Simulation summary

formula; system; theory; remark; result
aqueous-phase attack of the HF2⁻ ion that cleaves the Si–N bond of Si(NH2)2(OH)-NH2 (a cluster representing silicon nitride); 3 further explicit waters, etchant at 1 mol/L, associative path; ωB97M-V/C-PCM//B3LYP-D4; "this method missed its lab check; ωB97M-V's Si-N barriers are far below those from measured etch rates"; "overall free-energy barrier ΔG‡ (25 °C, largest climb from the reactants or any earlier minimum) 48.5 kJ mol⁻¹; log10 of the Eyring rate constant per bond (s⁻¹) at 25 °C and 1 M etchant 4.3"
the aqueous cleavage of the Ta-O bond of TaO(OH)2-OTaO(OH)2 (a cluster model of Ta2O5) by F⁻; 3 further explicit waters, etchant at 1 mol/L, an alternative to the lowest path found, a path on which the metal first binds the new group; PBE0-D3(BJ)/SMD//B3LYP-D4; "this method missed its lab check; the metal has fewer neighbors than in many solids, so may react far more easily than its film; the metal may hold too few waters; ωB97M-V's barriers on metals are below measured ones; forms with a further bridge, which can be much lower, were left out"; overall free-energy barrier ΔG‡ (25 °C, largest climb from the reactants or any earlier minimum) 50.7 kJ mol⁻¹
the aqueous cleavage of the Si-Si bond of SiH2-SiH2 in the ring SiH2(SiH2)4 (a cluster model of amorphous silicon) by HF2⁻; 3 further explicit waters, etchant at 1 mol/L, associative path; r²SCAN-D4/SMD//B3LYP-D4; "this method missed its lab check; rough, as its top isn't a saddle"; "overall free-energy barrier ΔG‡ (25 °C, largest climb from the reactants or any earlier minimum) 82.9 kJ mol⁻¹; log10 of the Eyring rate constant per bond (s⁻¹) at 25 °C and 1 M etchant -1.7"
aqueous cleavage of the Si-H bond of Si(SiH3)(NH2)(OH)-H (a cluster model of silicon with nitrogen) by F⁻; 3 further explicit waters, etchant at 1 mol/L, associative path; r²SCAN-D4/SMD//B3LYP-D4; this method missed its lab check; "overall free-energy barrier ΔG‡ (25 °C, largest climb from the reactants or any earlier minimum) 67.6 kJ mol⁻¹; log10 of the Eyring rate constant per bond (s⁻¹) at 25 °C and 1 M etchant 0.9"
aqueous cleavage of the Si-O bond of Si(OH)2(O⁻)-OSiH3 (a cluster model of SiO2 in an alkali) by acid hydrolysis with H3O⁺; 3 further explicit waters, etchant at 1 mol/L, associative path; PBE0-D3(BJ)/SMD//B3LYP-D4; this method missed its lab check; "overall free-energy barrier ΔG‡ (25 °C, largest climb from the reactants or any earlier minimum) 73.2 kJ mol⁻¹; log10 of the Eyring rate constant per bond (s⁻¹) at 25 °C and 1 M etchant 0.0"
aqueous oxidation of the Si-H bond of Si(OSiH3)3-H (a cluster model of silicon's native oxide) by H2O2; 3 further explicit waters, etchant at 1 mol/L, multistep oxidation; LC-ωPBE-D3(BJ)/SMD//B3LYP-D4; this method missed its lab check; "overall free-energy barrier ΔG‡ (25 °C, largest climb from the reactants or any earlier minimum) 143.9 kJ mol⁻¹; log10 of the Eyring rate constant per bond (s⁻¹) at 25 °C and 1 M etchant -12.4"
the aqueous cleavage of the Si-O bond of Si(OH)2-O in the ring Si(OH)2O(Si(OH)2O) (a cluster model of strained SiO2) by acid hydrolysis with H3O⁺; 3 further explicit waters, etchant at 1 mol/L, associative path; r²SCAN-D4/SMD//B3LYP-D4; "this method missed its lab check; the vibrations don't confirm a saddle; probably too high, as the hydronium must stay beside the bond"; "overall free-energy barrier ΔG‡ (25 °C, largest climb from the reactants or any earlier minimum) 42.6 kJ mol⁻¹; log10 of the Eyring rate constant per bond (s⁻¹) at 25 °C and 1 M etchant 5.3"
aqueous cleavage of the Si-O bond of Si(OH)-O at a corner of the prism Si6O9, on the edge between its two triangles, whose other corners bear H (a cluster model of SiO2) by H3PO4; 3 further explicit waters, etchant at 1 mol/L, associative path; ωB97M-V/SMD//B3LYP-D4; this method missed its lab check; "overall free-energy barrier ΔG‡ (25 °C, largest climb from the reactants or any earlier minimum) 86.8 kJ mol⁻¹; log10 of the Eyring rate constant per bond (s⁻¹) at 25 °C and 1 M etchant -2.4; common logarithm of the per-bond second-order rate constant k2 in L mol⁻¹ s⁻¹ (Eyring theory, 25 °C, infinite dilution) -2.4"
the aqueous cleavage of the Ge-Si bond of GeH(GeH3)2-SiH3 (a cluster model of SiGe) by F⁻; 3 further explicit waters, etchant at 1 mol/L, an alternative to the lowest path found, direct path with no adduct; LC-ωPBE-D3(BJ)/SMD//B3LYP-D4; "this method missed its lab check; rough, as a constrained structure stands in for a saddle; ωB97M-V's barriers for Ge and SiGe are far above those from measured etch rates"; overall free-energy barrier ΔG‡ (25 °C, largest climb from the reactants or any earlier minimum) 197.2 kJ mol⁻¹
aqueous-phase attack of the HF2⁻ ion that cleaves the Si–N bond of Si(OH)2F-NHSiH3 (a cluster representing silicon nitride); 3 further explicit waters, etchant at 1 mol/L, associative path; PBE0-D3(BJ)/SMD//B3LYP-D4; "this method missed its lab check; ωB97M-V's Si-N barriers are far below those from measured etch rates"; "overall free-energy barrier ΔG‡ (25 °C, largest climb from the reactants or any earlier minimum) 37.2 kJ mol⁻¹; log10 of the Eyring rate constant per bond (s⁻¹) at 25 °C and 1 M etchant 6.3"
aqueous cleavage of the Si-F bond of Si(OSiH3)3-F (a cluster model of fluorinated SiO2) by NH3; 3 further explicit waters, etchant at 1 mol/L, associative path; ωB97M-V/SMD//B3LYP-D4; this method missed its lab check; "overall free-energy barrier ΔG‡ (25 °C, largest climb from the reactants or any earlier minimum) 88.9 kJ mol⁻¹; log10 of the Eyring rate constant per bond (s⁻¹) at 25 °C and 1 M etchant -2.8; common logarithm of the per-bond second-order rate constant k2 in L mol⁻¹ s⁻¹ (Eyring theory, 25 °C, infinite dilution) -2.8"
the aqueous cleavage of the Si-N bond of Si(NHSiH3)2(OH)-NHSiH3 (a cluster model of silicon nitride) by OH⁻ with N(CH3)4⁺; 3 further explicit waters, etchant at 1 mol/L, its parts already together, an alternative to the lowest path found, associative path; ωB97M-V/SMD//B3LYP-D4; "this method missed its lab check; ωB97M-V's Si-N barriers are far below those from measured etch rates"; overall free-energy barrier ΔG‡ (25 °C, largest climb from the reactants or any earlier minimum) 62.0 kJ mol⁻¹